## Sc3InS6 [R3], (0001) surface, another cut
DFT-r2SCAN results
surface energy σ: 0.4 J/m^2